Computed values

S diffusion into the Al-terminated RuAl(100) surface, 1.4 S/nm², most stable surface site → most stable subsurface site within the top 2.15 Å
functional: RPBE on rescaled rev-vdW-DF2 geometries
remark: not checked against measurements; the saddle leads to a state with a displaced host atom
zero-point-exclusive overall barrier height: 4.79 eV

gas-phase EI fragmentation IrO2H2 + e⁻ → [IrO2H]⁺ + H + 2e⁻
functional: CCSD(T)//ωB97X-D3(BJ)
remark: not checked against measurements; some of this molecule's thresholds have a large triples correction
thermodynamic threshold (T = 0 K): 12.52 eV

the reaction Co(tmeda)* → Co(CH3N(CH3)CH2CHN(CH3)CH3)* + H* on Si-terminated CoSi2(111), tmeda: tetramethylethylenediamine
functional: rev-vdW-DF2
remark: this method puts whole depositions too far uphill
energy of reaction with all species adsorbed separately: -0.10 eV

InGaZnO4 in a low-density amorphous state at 4.75 g/cm³, Ga atom (neighbours O at 1.83, 1.85 and 1.86 Å; H at 1.60 Å; nearest metal Zn at 3.12 Å; 1.6 Å from the defect) at an O vacancy holding one H (charge +1; as H on metal; the missing O was bonded to 2 In, 1 Ga and 1 Zn; nearest metals Zn at 2.1 Å, Ga at 2.2 Å, In at 2.6 Å, In at 2.7 Å and Ga at 3.3 Å)
functional: LAK on r2SCAN geometries
remark: such values missed their lab check; a learned potential made the glass
⁷¹Ga quadrupolar coupling constant C_Q: 11.2 MHz
ηQ: 0.67

Ta2N (ditantalum nitride) (space group P-31m, no. 162), structure optimized with r2SCAN
functional: GGA-PBEsol
(ρ₀λ)_a, constant mean free path: 22.3 ×10⁻¹⁶ Ω m²
(ρ₀λ)_c, constant mean free path: 10.4 ×10⁻¹⁶ Ω m²
ratio λ/⟨σ⟩ of mean free path to direction-averaged conductivity (constant λ): 16.1 ×10⁻¹⁶ Ω m²

the gas-phase reaction SnH2(PMe3) → SnH2 + PMe3
functional: CCSD(T)//PBE0-D3(BJ)
remark: not checked against measurements
bond dissociation energy at 298 K (as an enthalpy): 111.0 kJ/mol

single H trapped at an O vacancy in amorphous In–Zn–O with an In:Zn cation ratio of 1:5
functional: HISS
remark: a learned potential made the glass; not checked against measurements; in r2SCAN it would probably ionise first at some sites
standard deviation over sites of the lowest single-hop barrier, charge +1, from H on metal to a hydroxyl: 0.26 eV

the asymmetric 87° grain boundary (1 -1 4)/(-1 1 -1) in L10 TiAl
functional: LAK + Landauer transport
remark: the same calculation in r2SCAN missed its lab check on pure metals' clean boundaries; a form of nearly equal energy has another resistance; without spin, though a magnetic state lies lower
specific resistance (resistance × area): 1.78 fΩ m²
mean probability of electron backscattering into the (1 -1 4) grain for incidence from that grain: 57.1 %
mean probability of electron backscattering into the (-1 1 -1) grain for incidence from that grain: 60.9 %
specific Landauer conductance (per unit area): 0.3314 ×10¹⁵ S/m²

elementary step *Al(CH3) + *H → *Al + *CH4 over Cu(111)
functional: RPBE//rev-vdW-DF2
activation energy relative to the separately adsorbed reactants: 1.90 eV

solid Zr(C7H13N2)2(NEt2)2 (C7H13N2 has SMILES CN=C(C)C=C(C)[N-]C), molecular crystal, space group P21/c, 4 formula units per primitive cell
functional: r2SCAN-D4//rev-vdW-DF2
remark: the same calculation in rev-vdW-DF2 missed its lab check on differences between like compounds
ΔE_sub (static, no vibrations): 130.0 kJ/mol
molar enthalpy of sublimation at T = 298 K, taken as the electronic sublimation energy minus 2RT: 125.0 kJ/mol
D4 London dispersion contribution to the sublimation energy (no vibrations): 91.1 kJ/mol

gaseous Nb(NtBu)⁺, cation of: (tert-butylimido)niobium
functional: ωB97M-V//ωB97X-D3(BJ)
lowest-energy spin multiplicity: 3

β-Si3N4(0001) with 6.0 OH and 6.0 NH per nm², reaction O-H* + Ru(EtCp)(dmpd) → O-Ru(EtCp)* + Hdmpd (Ru(EtCp)(dmpd) = (2,4-dimethylpentadienyl)(ethylcyclopentadienyl)ruthenium), 1.50 nm² cell
functional: HSE06-D3(BJ)//r2SCAN+rVV10
remark: r2SCAN+rVV10 missed its lab check on barriers; the slab has a lower form
ETS − EIS, with the adsorbed state as initial state (IS): 1.19 eV
transition-state level, with the zero of energy at the separated reactants: 0.13 eV